Simulation summary

Y/MgO(100) (single adatom, bare surface)
functional: r2SCAN+rVV10
nearest-neighbor O distance at the lowest-energy site: 2.11 Å
elevation above the unadsorbed surface's outermost atom at the energetically lowest site: 2.40 Å
Bader charge at the lowest-energy site: 0.13 e
unsigned Hirshfeld spin moment of the adatom in its ground-state adsorption site: 0.73 Bohr magnetons

isolated bismuth adatom on the clean (0001) face of alpha-phase Al2O3
functional: r2SCAN+rVV10
nearest-neighbor O distance at the lowest-energy site: 2.29 Å
elevation above the unadsorbed surface's outermost atom at the energetically lowest site: 2.11 Å
Bader charge at the lowest-energy site: 0.02 e
unsigned Hirshfeld spin moment of the adatom in its ground-state adsorption site: 0.87 Bohr magnetons

adsorbed Zn monomer on clean HfO2(-111) (monoclinic phase)
functional: r2SCAN+rVV10
nearest-neighbor O distance at the lowest-energy site: 2.11 Å
elevation above the unadsorbed surface's outermost atom at the energetically lowest site: 1.07 Å
Bader charge at the lowest-energy site: 0.10 e
unsigned Hirshfeld spin moment of the adatom in its ground-state adsorption site: 0.00 Bohr magnetons

isolated N adatom on siloxane-terminated α-quartz SiO2(0001)
functional: r2SCAN+rVV10
remark: the adatom is metastable, as it's lower once it enters or rearranges the surface
nearest-neighbor O distance at the lowest-energy site: 3.14 Å
elevation above the unadsorbed surface's outermost atom at the energetically lowest site: 2.46 Å
Bader charge at the lowest-energy site: 0.00 e
unsigned Hirshfeld spin moment of the adatom in its ground-state adsorption site: 2.95 Bohr magnetons